First-principles data

We ran mBEEF on Be1 C1 N2 [I-42d, No. 122] (+1.5% biaxial strain in the (001) plane, other dimensions held) and found that its electron band mass is 0.92 m_0.
When B1 Ga2 N3 [Imm2, No. 44] (at 10 GPa) is calculated with BLYP, the electron band mass is 0.33 m_0.
We ran HSE06 on 21H-SiC [P3m1] (+2% biaxial strain in the (0001) plane, other dimensions held) and found that its electron band mass is 0.45 m_0. In experiments on unstrained SiC (alpha, wurtzite, P63mc), the electron mass is 0.6 m_e (300 K).
We ran r²SCAN on B2 Mn1 O6 Si1 [R-3, No. 148] and found that its electron band mass is 2.72 m_0.
When CO2 [Pbcn] is calculated with rVV10, the electron band mass is 0.71 m_0.
We ran TASK on BaPb3O4 [P-62c] and found that its electron band mass is 0.38 m_0.
When Cd1 Te2 Zn1 [P-4m2, No. 115] (+1.5% uniaxial strain along [110]) is calculated with PBEsol, the electron band mass is 0.07 m_0.
We ran HSE06+D3(BJ) on C4H12Ge [Pnma, No. 62] (on the lattice of C4H12Si) and found that its electron band mass is 0.55 m_0.
We ran MGGAC on Hg1 Mg5 S4 Se2 [P3m1, No. 156] (-1.5% biaxial strain in the (11-20) plane) and found that its electron band mass is 0.32 m_0.
We ran rVV10 on CCl3F3Si [C2/m] and found that its electron band mass is 1.98 m_0.
We ran r²SCAN+D3(BJ) on Cl2 Ge1 La2 [R-3m, No. 166] and found that its electron band mass is 0.42 m_0.
We ran r²SCAN+D3(BJ) on hydrogen bromide phase III [Cmc2_1, No. 36] (-1.2% biaxial strain in the (001) plane) and found that its electron band mass is 0.39 m_0.
We ran BEEF-vdW on Mg1 S3 Sn1 [R-3, No. 148] and found that its electron band mass is 0.18 m_0.
When B1 In1 Li2 S4 [I-4, No. 82] is calculated with optPBE-vdW, the electron band mass is 0.43 m_0.
We ran LDA on C3H12AlN [R3m, No. 160] (remark: doubtful) and found that its electron band mass is 1.87 m_0.
When CsSnSb [P63mc] is calculated with TPSS, the electron band mass is 0.35 m_0.
We ran MN15-L on Ga1 In3 O16 Ta4 [C2, No. 5] and found that its electron band mass is 1.01 m_0.
We ran HSE06 on Ba2SeH2 [I4/mmm] (-1.6% uniaxial strain along [100]) and found that its electron band mass is 0.47 m_0.
When Mg1 O6 Sn5 [P4mm, No. 99] (-1% biaxial strain in the (001) plane) is calculated with rev-vdW-DF2, the electron band mass is 0.40 m_0.
We ran PBEsol on GdOH [R-3m] (+3% biaxial strain in the (0001) plane) (remark: doubtful) and found that its electron band mass is 8.21 m_0.
We ran PBEsol on AuAlGeSe4 [I-4] and found that its electron band mass is 0.11 m_0.
When C4H4Cl2HgN2O [P21/c] (at 3 GPa) is calculated with r²SCAN+rVV10, the electron band mass is 1.67 m_0.
We ran r²SCAN on AgHF2 (silver hydrogen fluoride) [P6_3/mmc, No. 194] and found that its electron band mass is 0.57 m_0.
We ran HISS on C4H10 [P2_1/c, No. 14] (at 3 GPa) (remark: doubtful) and found that its electron band mass is 1.80 m_0.
We ran TASK on C4H10Se [P1] (+1.5% biaxial strain in the (010) plane, other dimensions held) (remark: doubtful) and found that its electron band mass is 1.56 m_0.
When Hf1 O5 W1 [C2/m, No. 12] is calculated with PBEsol (remark: doubtful), the electron band mass is 1.30 m_0.
We ran r²SCAN on Ga1 Lu1 O3 [C2/m, No. 12] and found that its electron band mass is 0.35 m_0.
When Lu1 Mg3 N3 O3 Y2 [C2/m, No. 12] (on the lattice of Mg3LuSc2N3O3) is calculated with HSE06, the electron band mass is 0.25 m_0.
We ran rVV10 on C20H16Br2 [P-1, No. 2] (+0.75% biaxial strain in the (001) plane) (remark: doubtful) and found that its electron band mass is 1.62 m_0.
When Cd1 Mg2 O7 Zn4 [R3m, No. 160] (-4.5% uniaxial strain along [0001]) is calculated with r²SCAN, the electron band mass is 0.23 m_0.
When CH3PbNO [Pnma, No. 62] is calculated with HSE06+D3(BJ), the electron band mass is 0.87 m_0.
When S1 Sc2 Se2 [R3m, No. 160] is calculated with rev-vdW-DF2, the electron band mass is 0.66 m_0.